{"compound": "solid Al(hmds)2(C7H13N)H (C7H13N has SMILES C1CN2CCC1CC2)", "system": "hypothetical molecular crystal, P-1, primitive cell containing 2 f.u., structure prototype: the Ga analog", "method": "rev-vdW-DF2", "remark": "this method missed its lab check on differences between like compounds; this functional's sublimation energies depend on the pseudopotentials", "static sublimation energy (no vibrations) [kJ/mol]": 149.1, "sublimation enthalpy at 298 K [kJ/mol]": 146.5, "energy to separate the crystal into unrelaxed molecules [kJ/mol]": 155.1, "energy change of a free molecule on relaxing from its shape in the crystal [kJ/mol]": -6.1}
{"compound": "amorphous ternary oxide containing indium and gallium in a mole ratio of 2 to 1", "system": "Ga atom (neighbours O at 1.95, 1.98, 1.99, 1.99 and 2.01 Å; H at 1.75 Å; nearest metal In at 2.97 Å; 1.75 Å from the defect) at an O vacancy holding one H (charge -1; as H on metal; the missing O was bonded to 2 In and 1 Ga; nearest metals Ga at 1.5 Å, In at 2.0 Å, In at 2.6 Å, In at 3.2 Å and Ga at 3.2 Å)", "method": "HSE06 on r2SCAN geometries", "remark": "such values missed their lab check; a learned potential made the glass; it may ionize in a larger cell; metals trap two of the electrons, and in HSE06 such forms are almost never as stable as charge +1", "quadrupole coupling C_Q of ⁷¹Ga [MHz]": 8.0, "field-gradient asymmetry η": 0.56}
{"compound": "the reaction SiH4* → SiH3* + H* on Si-terminated tetragonal MoSi2(112) precovered with 9.7 F per nm²", "system": "1.24 nm² cell", "method": "RPBE//rev-vdW-DF2", "remark": "the surface itself rearranges; the barrier may be too high, as the path starts above the reactants' lowest state; the layer rearranges into a higher form than its reference, and a lower one may exist; may include a further rebuilding of the surface", "reverse activation barrier from the separately adsorbed products [eV]": 1.20}
{"compound": "amorphous ternary oxide containing indium and zinc in a mole ratio of 1 to 2", "system": "In atom (with a share of the trapped electrons; neighbours O at 2.05, 2.13 and 2.23 Å; nearest metal Zn at 2.63 Å; 3.57 Å from the defect) at interstitial H (charge -1; as a hydroxyl; nearest metals Zn at 2.5 Å, In at 2.8 Å, Zn at 2.9 Å, Zn at 3.1 Å and In at 3.1 Å)", "method": "HSE06 on r2SCAN geometries", "remark": "such values missed their lab check, which had only other elements; a learned potential made the glass; it may ionize in a larger cell; metals trap two of the electrons, and in HSE06 such forms are almost never as stable as charge +1", "quadrupole coupling C_Q of ¹¹⁵In [MHz]": 365, "field-gradient asymmetry η": 0.52}
{"compound": "the aqueous cleavage of the Si-N bond of SiF3-NHBH2 (a cluster model of SiBN) by HF", "system": "3 further explicit waters, etchant at 1 mol/L, associative path", "method": "DLPNO-CCSD(T)/CBS//B3LYP-D4 plus ωB97M-V/SMD solvation", "remark": "this method missed its lab check; ωB97M-V's Si-N barriers are far below those from measured etch rates", "Gibbs energy barrier at 25 °C (largest rise from the reactants or any minimum reached first) [kJ/mol]": 48.7, "log10 of the Eyring rate per bond in s⁻¹ (25 °C, 1 mol/L of etchant)": 4.3}
{"compound": "the reaction AlH3Cl* + NiCl* → AlH2Cl* + NiHCl* on Al-terminated NiAl(100)", "method": "rev-vdW-DF2", "Al-H distance in the transition state (breaking bond) [Å]": 2.15, "H-Ni distance in the transition state (forming bond) [Å]": 2.06, "magnitude of the transition state's imaginary frequency (rigid slab) [cm-1]": 373, "net Bader charge on the adsorbate in the transition state [e]": -3.36, "zero-point correction to the forward barrier [eV]": -0.08}
{"compound": "cubic yttrium sesquioxide", "space_group": "Ia-3", "system": "O monovacancy adjacent to a H interstitial defect, charge +1, C1 symmetry, local vibrational mode: the 2nd highest of 3", "method": "DFT (r2SCAN)", "remark": "the H fills the vacancy", "share of the mode's kinetic energy (on the defect's H)": 0.95, "angle of the motion from a ⟨110⟩ direction (for the defect's H) [degrees]": 22}
{"compound": "added carbon atom in amorphous Ru72B28", "system": "in one cell, at the highest saddle of the easiest endless path, with nearby atoms Ru 1.92, Ru 1.96, Ru 2.01, Ru 2.03, Ru 2.05 Å away, without zero-point energy", "method": "DFT (r2SCAN)", "remark": "not checked against measurements; a site's energy may be too low, if the glass itself settled; a most stable site has a host atom moved to another place, and a lower one may have been missed; for H in metallic glasses such barriers are mostly above the measured ones; a learned potential made the glass", "activation energy of diffusion [eV]": 1.94}
{"compound": "orthorhombic calcium monosilicide (CaSi)", "space_group": "Cmcm", "system": "O interstitial defect adjacent to a Ca monovacancy", "method": "DFT (r2SCAN)", "remark": "only metastable, as the same atoms are lower as a pair", "relaxation volume (192-site supercell) [Å³]": 4.6, "distance from the defect atom to the nearest Si atom [Å]": 1.66, "distance from the O defect atom to the center of the vacant site [Å]": 2.49, "Bader charge of the O defect atom [e]": -1.62}
{"compound": "amorphous ternary oxide containing indium and zinc in a mole ratio of 5 to 1", "system": "O atom (bonded to 3 In; 3.32 Å from the defect) at an O vacancy holding two H (charge +2; as one H on metal and a hydroxyl; the missing O was bonded to 2 In and 1 Zn; nearest metals Zn at 1.8 Å, In at 2.2 Å, In at 2.5 Å, In at 3.4 Å and In at 3.4 Å)", "method": "DFT (r2SCAN)", "remark": "not checked against measurements; a learned potential made the glass; without the cell's charged background, about 0.2 eV higher per unit of positive charge; with the core hole its sign may differ", "initial-state O 1s binding-energy shift (relative to its element's mean in the defect-free film) [eV]": -0.39, "initial-state O 1s binding-energy shift (relative to the same atom without the defect) [eV]": 0.01}
{"compound": "ML SnSe2/ML Al2Se3 vdW heterostructure (Al2Se3 in the polar α-In2Se3 phase)", "system": "1×1-on-1×1 heterostructure, misfit strain in the polar layer, its tetrahedral side in contact, its dipole directed toward SnSe2", "method": "r2SCAN+rVV10", "remark": "not checked against measurements; rough, as the gap is nearly or fully closed", "valence band maximum relative to the vacuum above (at 0.25 of the way from Γ to M) [eV]": -5.249, "share of the valence band maximum on layer 1 from the bottom [%]": 100, "share of the valence band maximum on layer 2 from the bottom [%]": 0.00, "conduction band minimum relative to the vacuum above (at M) [eV]": -5.218, "share of the conduction band minimum on layer 1 from the bottom [%]": 3, "share of the conduction band minimum on layer 2 from the bottom [%]": 97}
{"compound": "ferroelectric orthorhombic hafnium(IV) oxide", "system": "Hf-site Si, total spin moment of 0 μB in the 0 charge state and 1 μB in the -1 charge state, with a metastable structure in the 0 charge state", "method": "HISS", "mass-weighted displacement ΔQ between the charge states (0/-1) [amu^½ Å]": 5.36, "largest displacement of an atom between the charge states (0/-1) [Å]": 0.49}
{"compound": "Si-terminated bare CoSi2(111) surface (outermost trilayer Si-Co-Si)", "system": "surface Si atom (bonded to 3 Co and 2 Si, and to Br and Ti of the adsorbate; 0.1 Å below the adsorbate-free surface's top heavy atom) beside reacted TiBr4 (split into Br3Ti (on Co and Si) and Br (on Co and Si)), adsorbed at a surface density of 0.91 × 10¹⁴ per cm²", "method": "PBEsol ΔSCF on r2SCAN+rVV10 geometries", "remark": "its lab check passed, but had no case like this; other products may be lower", "core-level Si 2p3/2 binding energy (from the Fermi level, calibrated to one measured line) [eV]": 99.63, "core-level Si 2p3/2 binding-energy shift (relative to the substrate's own line) [eV]": 0.05}
{"compound": "4H-carborundum", "system": "C-site P adjacent to a native C interstitial, quasi-cubic (k) C site, total magnetic moment 0 μB for q = +3 and 1 μB for q = +2, metastable configuration for q = +3", "method": "DFT (r2SCAN)", "remark": "it has rearranged away from the named sites; the pair isn't bound at some charges; one charge would lose its carrier to a band; such energies were too low in their lab check", "vertical emission energy if radiative (electron capture at charge +3) [eV]": 1.92, "vertical photoionization energy (hole release from charge +3) [eV]": 0.69}
{"compound": "clean Ru(0001)", "system": "band of the torsion of CH3 bonded to three Ru (one mode per cell) at the reacting site after the step GaMe3 → GaMe2* + Me*, 1.0 nm² surface cell", "method": "rev-vdW-DF2", "remark": "not checked against measurements; the product may have lower forms", "infrared intensity (per cell, field normal to the surface) [km/mol]": 0.0}
{"compound": "rutile SnO2", "space_group": "P42/mnm", "system": "N on O's site, neutral, 1 unpaired electron", "method": "r2SCAN + T-matrix", "remark": "not checked against measurements; leaves out scattering by the defect's spin or reorientation", "lowest resonant phonon-scattering frequency (sharp or broad, from the scattering phase shifts) [THz]": 7.6}